Computed values

compound & space group & functional & result \\
\hline
Sr2ZnAs2 & Cmc21 & r2SCAN+rVV10 & V_zz at the Zn nucleus -2.93 ×10²¹ V/m²; η of the EFG at Zn 0.79; magnitude of the Zn quadrupole coupling constant 8.65 MHz; max. NQR freq. (Zn) 2.37 MHz \\
NaLiCdBr4 & Imma & r2SCAN+rVV10 & energy offset between the first and second valence bands 0.00 eV \\